Simulation summary

Within BLYP, Al2BiSbO8 (No. 65) is found to have an atomic volume of 11.8 Å3/atom.